Simulation summary

Q: What does HSE06 on r2SCAN geometries give for a Zn atom (with a share of the trapped electrons; neighbours O at 1.95, 1.97 and 2.01 Å; nearest metal Ga at 2.56 Å; 1.66 Å from the defect) at an O vacancy (charge 0; the missing O was bonded to 1 In, 1 Ga and 2 Zn; nearest metals Zn at 1.7 Å, Zn at 1.7 Å, Ga at 1.7 Å, In at 2.4 Å and In at 3.4 Å) in a-InGaZnO₄ model prepared by cooling at 270 K/ps (remark: such values missed their lab check; a learned potential made the glass; includes a lasting rearrangement of the glass)?
A: The quadrupole coupling C_Q of ⁶⁷Zn is -9.6 MHz and the field-gradient asymmetry η is 0.61.